DFT results

Q: What does DD-r2SCAN give for the As–P complex (As_Si–P_Si) in 4H-SiC (in its lowest form at each charge) (remark: not checked against measurements)?
A: The relaxation volume (charge 0) is 5.6 Å³, the slope of the formation energy with tensile biaxial strain in the (001) plane (charge 0) is -167 meV/%, the slope of the formation energy with tensile strain under uniaxial stress along [100] (charge 0, minimum over orientations) is -102 meV/% and the slope of the formation energy with tensile strain under uniaxial stress along [100] (charge 0, maximum over orientations) is 4 meV/%.